First-principles data

Crystal	Space group	System	Method	Remark	Surface energy σ [J/m²]
ordered CdS<sub>0.6</sub>Te<sub>0.4</sub> (11-20) surface	R3m	6.4 Å thick film	HSE06	-	0.28
Ca<sub>4</sub>Au<sub>5</sub>In (110) surface	P4/mmm	7.6 Å thick film	HISS	doubtful: it includes the strain energy of another functional's geometry	0.58
Sc2ZnN	Cmcm	(110) surface, 9.3 Å film	PBEsol	-	1.81
ordered Mg<sub>0.2</sub>Cd<sub>0.8</sub>O (110) surface	I4/mmm	4.6 Å thick film	SevenNet-0 (machine-learned potential)	-	0.51
ordered YGa<sub>0.2</sub>Al<sub>0.8</sub> (110) surface	P4/mmm	7.5 Å thick film	LDA	doubtful: it includes the strain energy of another functional's geometry	1.40
WCr<sub>3</sub> (110) surface	Fm-3m	10.3 Å thick film	HSE06	doubtful: it includes the strain energy of another functional's geometry	3.74
Sc<sub>3</sub>AgIn<sub>2</sub> (110) surface	P4/mmm	7.1 Å thick film	LDA	doubtful: it includes the strain energy of another functional's geometry	1.37
Ga5PAs4	I-4m2	(100) surface, 4.0 Å film	HSE06	-	0.54
α-CuAlBr<sub>4</sub> (101) surface	-	5.0 Å thick film	PBEsol	-	0.08
Ba<sub>2</sub>ScO<sub>4</sub> (001) surface	I4/mmm	19.8 Å thick film	OFR2	doubtful: it includes the strain energy of another functional's geometry	0.56
Ti<sub>3</sub>PdAl<sub>2</sub> (100) surface	Cmmm	3.8 Å thick film	EAM (force field)	-	1.28
Au2Zn3	Fdd2	(100) surface, 6.9 Å film	HSE06	doubtful: it includes the strain energy of another functional's geometry	0.67
RbAgHgSe<sub>2</sub> (010) surface	C2/m	4.4 Å thick film	PBEsol	-	0.21
Cd<sub>2</sub>HgSe<sub>2</sub>Te (010) surface	Cm	8.8 Å thick film	PBEsol	-	0.25
ordered Ti<sub>2</sub>Ge<sub>0.5</sub>Si<sub>0.5</sub> (101) surface	P4/mcc	9.6 Å thick film	optB86b-vdW	doubtful: it includes the strain energy of another functional's geometry	2.20
SnGe3Se3Te	R3m	(11-20) surface, 8.1 Å film	PBEsol	-	0.30
SrMgPtGa2	Imm2	(100) surface, 8.7 Å film	HSE03	doubtful: it includes the strain energy of another functional's geometry	0.94
Fe2Al	I41/amd	(001) surface, 16.7 Å film	PET-OMat-S (machine-learned potential)	-	1.64
ordered GaP<sub>0.6</sub>As<sub>0.4</sub> (010) surface	Imm2	9.8 Å thick film	MACE-MPA-0 (machine-learned potential)	-	0.58
Cr2C	R-3m	(11-20) surface, 4.1 Å film	PBEsol	-	3.69
Hf<sub>2</sub>MnIr (110) surface	P4/mmm	4.5 Å thick film	PBEsol	-	2.14
Sc<sub>5</sub>Ag<sub>4</sub>In (110) surface	P4/mmm	7.2 Å thick film	LDA	doubtful: it includes the strain energy of another functional's geometry	1.36
V<sub>2</sub>RhPt<sub>3</sub> (110) surface	Pmm2	4.4 Å thick film	HSE06	doubtful: it includes the strain energy of another functional's geometry	2.00
LaCo<sub>2</sub>AsN (100) surface	Cmcm	3.7 Å thick film	HSE06	doubtful: it includes the strain energy of another functional's geometry	1.20